Computed values

HNMe2 adsorbed on AlN(0001), with NH2 on three in four of the top Al atoms and NH3 on the rest, coverage 1.00 per nm², intact by RPBE-D3//r²SCAN+rVV10 (remark: not checked against measurements; the slab has an unscreened polarization field) → energy of adsorption, negative when adsorption is favorable -0.43 eV
cyclic CH2CH2CH2CH2CH2CH2 adsorbed on the Si-terminated (10-11) surface of hexagonal MoSi2 by RPBE//rev-vdW-DF2 (remark: the same calculation in rev-vdW-DF2 missed its lab check) → Ead (negative = bound) 0.25 eV, formation energy relative to CH4(g) and H2(g) 4.96 eV
Ta(NtBu)(NEt2)3 adsorbed on amorphous InGaZnO4 with 6.9 OH per nm², intact molecule, surface coverage 0.43 nm^-2 by RPBE-D3//r²SCAN+rVV10 (remark: not checked against measurements; one small patch, and a learned potential made the glass; the surface is metastable, as it has a lower form; a bond of the surface opens) → energy of adsorption, negative when adsorption is favorable -1.53 eV
adsorbed NO on amorphous SiO2 at an OH coverage of 4.1 groups per nm², intact molecule, surface coverage 0.69 nm^-2 by HSE06-D3//r²SCAN+rVV10 (remark: the same calculation in r2SCAN+rVV10 missed its lab check; one small patch, and a learned potential made the glass; the surface is metastable, as it has a lower form) → energy of adsorption, negative when adsorption is favorable -0.27 eV
SiH2I2 on a Si(100)-(2×1) slab whose dimer atoms each carry one H, intact molecule, surface coverage 0.85 nm^-2 by rev-vdW-DF2//r²SCAN+rVV10 (remark: not checked against measurements) → energy of adsorption, negative when adsorption is favorable -0.38 eV
AlCpCl2 adsorbed on Al-terminated θ-CuAl2(001) by RPBE//rev-vdW-DF2 (remark: the same calculation in rev-vdW-DF2 missed its lab check) → Ead (negative = bound) -0.79 eV, E_form using solid Al and CH4, HCl and H2 gases as references 3.64 eV
adsorption system of HF on hydroxylated Al2O3(0001) (α phase), 15.3 bridging OH nm^-2, intact molecule, surface coverage 0.73 nm^-2 by rev-vdW-DF2//r²SCAN+rVV10 (remark: not checked against measurements) → energy of adsorption, negative when adsorption is favorable -0.90 eV
AlMe3 adsorbed on bare β-Ga2O3(010), coverage 0.73 per nm², intact by ωB97M-V//r²SCAN+rVV10 (remark: not checked against measurements; partly dissociated, with a bond stretched by over 18%; counts from the monomer, though the vapour can be largely dimers; the surface is metastable, as it has a lower form; at best metastable, as a reacted form is lower in r2SCAN+rVV10) → energy of adsorption, negative when adsorption is favorable -2.73 eV
SiF2 adsorbed on Si-terminated TaSi2(10-12) by RPBE//rev-vdW-DF2 (remark: the same calculation in rev-vdW-DF2 missed its lab check) → Ead (negative = bound) -1.31 eV, formation energy w.r.t. HF(g) + SiH4(g) + H2(g) -2.20 eV
ClF3 on pristine rutile-type SnO2(110), intact molecule, surface coverage 0.78 nm^-2 by HSE06-D3//r²SCAN+rVV10 (remark: not checked against measurements; depends on the slab's thickness; at best metastable, as a reacted form is lower in r2SCAN+rVV10) → energy of adsorption, negative when adsorption is favorable -0.96 eV
GaMe3 adsorbed on amorphous HfO2 with 6.7 F per nm², coverage 0.84 per nm², intact by HSE06-D3//r²SCAN+rVV10 (remark: not checked against measurements; one small patch, and a learned potential made the glass; the surface is metastable, as it has a lower form) → energy of adsorption, negative when adsorption is favorable -1.34 eV
CH3Cl adsorbed on the Al/Sc termination of Al3Sc(111) by r²SCAN+rVV10//rev-vdW-DF2 (remark: the same calculation in rev-vdW-DF2 missed its lab check) → Ead (negative = bound) -0.63 eV, formation energy w.r.t. CH4(g) + HCl(g) + H2(g) 0.31 eV
BCl3 adsorbed on Mo(321) by rev-vdW-DF2 (remark: this method missed its lab check; some starts fell apart, so it may be short-lived) → Ead (negative = bound) -2.36 eV, formation energy w.r.t. HCl(g) + BH3(g) + H2(g) -4.77 eV
O2 adsorbed on Ru/Si-terminated CsCl-type RuSi(110) by RPBE//rev-vdW-DF2 (remark: the same calculation in rev-vdW-DF2 missed its lab check) → Ead (negative = bound) -0.77 eV, formation energy relative to H2O(g) and H2(g) 3.95 eV
Ti(NMe2)4 adsorbed on hydroxylated bixbyite Y2O3(111), with 3.1 bridging OH per nm², coverage 0.52 per nm², intact by ωB97M-V//r²SCAN+rVV10 (remark: not checked against measurements) → energy of adsorption, negative when adsorption is favorable -1.90 eV
SiMe2(NMe2)2 adsorbed on bare anatase TiO2(101), coverage 0.86 per nm², intact by r²SCAN+rVV10 (remark: not checked against measurements) → energy of adsorption, negative when adsorption is favorable -1.56 eV
SiH3Cl(ads) on the mixed Si–Ti termination of C54-TiSi2(131) (unit cell edges a < b < c) by RPBE//rev-vdW-DF2 (remark: the same calculation in rev-vdW-DF2 missed its lab check; some starts fell apart, so it may be short-lived) → Ead (negative = bound) -0.70 eV, formation energy w.r.t. SiH4(g) + HCl(g) + H2(g) -1.39 eV
HfCl4 on wurtzite-type ZnO(10-10) bearing 3.0 singly coordinated OH, 3.0 bridging OH and 3.0 molecular H2O per nm², intact molecule, surface coverage 0.75 nm^-2 by ωB97M-V//r²SCAN+rVV10 (remark: not checked against measurements; a bond of the surface opens) → energy of adsorption, negative when adsorption is favorable -2.52 eV
Et2O adsorbed on bare Cu(111), intact molecule, surface coverage 1.14 nm^-2 by rev-vdW-DF2 (remark: the same calculation in r2SCAN+rVV10 missed its lab check) → energy of adsorption, negative when adsorption is favorable -0.52 eV
AsH3 adsorbed on bare MgO(100), coverage 0.71 per nm², intact by r²SCAN+rVV10 (remark: not checked against measurements) → energy of adsorption, negative when adsorption is favorable -0.32 eV
W(CO)6 adsorbed on bare Ge(100), with buckled dimers (p(2×2)), coverage 0.78 per nm², intact by ωB97M-V//r²SCAN+rVV10 (remark: the same calculation in r2SCAN+rVV10 missed its lab check; at best metastable, as a reacted form is lower in r2SCAN+rVV10) → energy of adsorption, negative when adsorption is favorable -0.60 eV
CF2 on H-precovered Ru(0001) at one monolayer, H in fcc hollows, intact molecule, surface coverage 0.99 nm^-2 by r²SCAN+rVV10 (remark: not checked against measurements; at best metastable, as a reacted form is lower in r2SCAN+rVV10; a bond of the surface opens) → energy of adsorption, negative when adsorption is favorable -1.67 eV
NH3 at the H-terminated 4H-SiC(000-1) surface, one H atom per topmost C, intact molecule, surface coverage 1.02 nm^-2 by RPBE-D3//r²SCAN+rVV10 (remark: not checked against measurements) → energy of adsorption, negative when adsorption is favorable -0.17 eV
H2 adsorbed on a β-Si3N4(0001) surface terminated with 6.0 NH2 nm⁻² and 6.0 NH nm⁻², intact molecule, surface coverage 0.67 nm^-2 by r²SCAN+rVV10 (remark: not checked against measurements) → energy of adsorption, negative when adsorption is favorable -0.06 eV
HCl on GaN(10-10) (F on every top Ga, H on every top N, one each), intact molecule, surface coverage 1.01 nm^-2 by HSE06-D3//r²SCAN+rVV10 (remark: not checked against measurements; at best metastable, as a reacted form is lower in r2SCAN+rVV10) → energy of adsorption, negative when adsorption is favorable -0.48 eV
HfCl4 adsorbed on fluorinated hexagonal La2O3(0001), with 15.0 F per nm², intact molecule, surface coverage 0.83 nm^-2 by rev-vdW-DF2//r²SCAN+rVV10 (remark: not checked against measurements; one of several forms of this termination; the surface is metastable, as it has a lower form; a bond of the surface opens) → energy of adsorption, negative when adsorption is favorable -1.53 eV
OH adsorbed on bare α-MoO3(010), coverage 0.77 per nm², intact by r²SCAN+rVV10 (remark: not checked against measurements) → energy of adsorption, negative when adsorption is favorable -0.30 eV
CH3CCH adsorbate on Si-terminated RhSi(011) with the MnP structure (lattice axes b < a < c) by optB88-vdW//rev-vdW-DF2 (remark: the same calculation in rev-vdW-DF2 missed its lab check) → Ead (negative = bound) -2.06 eV, formation energy relative to CH4(g) and H2(g) 2.71 eV
TaI3 adsorbed on the N-terminated (10-11) surface of ε-TaN by optB88-vdW//rev-vdW-DF2 (remark: the same calculation in rev-vdW-DF2 missed its lab check; some starts fell apart, so it may be short-lived) → Ead (negative = bound) -6.68 eV, formation energy relative to Ta(s), HI(g) and H2(g) -6.54 eV
HfCl4 adsorbed on the hydrogen-terminated Si0.5Ge0.5(100) surface with a (2×1) dimer reconstruction and a single H on each dimer atom, intact molecule, surface coverage 0.82 nm^-2 by ωB97M-V//r²SCAN+rVV10 (remark: not checked against measurements; one random arrangement of the alloy) → energy of adsorption, negative when adsorption is favorable -0.63 eV
EtSH adsorbed on a free monolayer of WS2, coverage 0.72 per nm², intact by RPBE-D3//r²SCAN+rVV10 (remark: not checked against measurements) → energy of adsorption, negative when adsorption is favorable -0.39 eV
SiF4 adsorbed on TiN(111) terminated by a complete O layer on the sites of the next N layer, intact molecule, surface coverage 1.08 nm^-2 by vdW-DF2 (remark: not checked against measurements; an idealized termination) → energy of adsorption, negative when adsorption is favorable -0.27 eV